DFT results

- Cs2BiBr5 (No. 62): r2SCAN shifted to the HSE06 gap + SOC refractive index na at 589 nm 2.14, refractive index n along [010] at λ = 589 nm 2.23, index of refraction along c at a wavelength of 589 nm 2.23
- Na4PbF6 (No. 63): r2SCAN shifted to the HSE06 gap + SOC refractive index na at 589 nm 1.59, refractive index n along [010] at λ = 589 nm 1.55, index of refraction along c at a wavelength of 589 nm 1.55
- AgAlSnS4 (No. 82): r2SCAN shifted to the HSE06 gap real part of the refractive index at 589 nm with the electric field perpendicular to c 2.53, index of refraction along c at a wavelength of 589 nm 2.48
- KErSe2 (No. 166): r2SCAN+rVV10 shifted to the HSE06 gap real part of the refractive index at 589 nm with the electric field perpendicular to c 2.45, index of refraction along c at a wavelength of 589 nm 2.29
- MnFe2F8 (No. 121): r2SCAN+U shifted to the HSE06 gap real part of the refractive index at 589 nm with the electric field perpendicular to c 1.73, index of refraction along c at a wavelength of 589 nm 1.69
- C4H10N3O5P (No. 2): r2SCAN+rVV10 shifted to the HSE06 gap index of refraction at 589 nm for light polarized 31° from the c-axis 1.48, refractive index at 589 nm in a direction 22° from the a axis 1.71, refractive index n at 50° from [010] (λ = 589 nm) 1.80
- AlAsSe3 (C2/m): r2SCAN+rVV10 shifted to the HSE06 gap index of refraction along c at a wavelength of 589 nm 2.58, refractive index n along [010] at λ = 589 nm 2.93, RI (589 nm, ⊥ bc plane) 3.10
- Rb2VO(P2O7) (No. 62): r2SCAN+U shifted to the HSE06 gap refractive index na at 589 nm 1.66, refractive index n along [010] at λ = 589 nm 1.56, index of refraction along c at a wavelength of 589 nm 1.59
- C20H24F6N6O2Si (No. 2): r2SCAN+rVV10 shifted to the HSE06 gap refractive index at 589 nm in a direction 24° from the a axis 1.51, index of refraction at 589 nm for light polarized 29° from the c-axis 1.87, refractive index n at 38° from [010] (λ = 589 nm) 2.10
- C5H4N4S (No. 72): r2SCAN+rVV10 shifted to the HSE06 gap refractive index na at 589 nm 2.37, refractive index n along [010] at λ = 589 nm 2.18, index of refraction along c at a wavelength of 589 nm 1.61
- C5H12BrNO (P21/m): r2SCAN+rVV10 shifted to the HSE06 gap refractive index at 589 nm in a direction 5° from the a axis 1.59, refractive index n along [010] at λ = 589 nm 1.61, n(589 nm) nearly ⊥ ab 1.63
- C2H6N8O3 (No. 2): r2SCAN+rVV10 shifted to the HSE06 gap RI (589 nm, ⊥ bc plane) 1.48, refractive index n at 31° from [010] (λ = 589 nm) 1.90, index of refraction at 589 nm for light polarized 20° from the c-axis 2.13